Calculated properties

Formula & Space group & Case & experiment & Method & Calculated band gap [eV] \\
\hline
Na₃LuI₆ & C2 & - & - & HSE06 & 4.5 \\
LaInS₃ & Pnma & - & - & r2SCANh & 1.9 \\
Cs2PbPdCl6 & Fm-3m & - & - & r2SCANh & 1.6 \\
CsCrCl3 & C2/c & - & - & HSE06 & 3.2 \\
CdFeS₂ & R3̄m & - & - & HSE06 & 1.7 \\
Y7Pt3 & P63mc & - & band gap 0 eV (D10_2, a metal, no gap) & PBE & 0.0 \\
RuOF₃ & Cc & - & - & HSE06 & 2.3 \\
Li3N-type Na₃N & - & - & - & r2SCAN & 0.0 \\
BiSCl & Pnma & - & band gap 1.89 eV (SbSI type) & HSE06 & 2.7 \\
MnGaGe & P4/nmm & - & - & PBE & 0.0 \\
elpasolite K₂NaAlF₆ & - & - & - & PBE0 & 10.1 \\
AgZnF₃ & P4/mmm & no spin & - & r2SCAN+U & 1.6 \\
BaMg₂CdTe₄ & I4̄2m & - & - & HSEsol & 1.7 \\
LaH₃ & Fm3̄m & - & optical gap 1.87 eV & GW (G0W0@r2SCAN) & 0.7 \\
BiAs₃Te₆ & Cm & - & - & HSE06 & 0.8 \\
In(OH)₃ & Cc & - & In(OH)3 (Im-3): band gap 5.17 eV & PBEsol & 2.8 \\